Task: estimate the HSE result for Mg on Si's site next to Si on C's site in 4H-SiC in P63mc (4H polytype, charge -1, spin 1/2, on the quasi-cubic site of C and the quasi-cubic site of Si, about C3v symmetry, nucleus: Si with 4 C at 1.90 to 1.91 Å, 3.26 Å from the atom with the most spin) (remark: the isotropic part lacks core polarization).
Answer: ²⁹Si Fermi contact term -24.7 MHz and ²⁹Si anisotropic hyperfine parameter b (with A∥ = a + 2b) -0.25 MHz

Q: What does r2SCAN on HSE06 geometries give for Bi on Si's site next to interstitial N in diamond cubic Si in Fd-3m (charge +1, spin 1/2, about Cs symmetry, nucleus: Si with 1 N at 1.73 Å and 3 Si at 2.30 to 2.56 Å, with the most spin) (remark: sensitive to the k-mesh; the isotropic part lacks core polarization)?
A: The ²⁹Si Fermi contact term is -133 MHz and the ²⁹Si anisotropic hyperfine parameter b (with A∥ = a + 2b) is -39.7 MHz.